Calculated properties

| formula | symmetry | method | elastic constant C44 [GPa] | Poisson's ratio (Hill average) | longitudinal speed of sound in a polycrystal [km/s] | transverse speed of sound in a polycrystal [km/s] | elastic Debye temperature [K] |
|---|---|---|---|---|---|---|---|
| Mg2YBiO6 | #146 | PET-OMat-S (machine-learned potential) | 66.86 | 0.274 | 6.017 | 3.358 | 477.7 |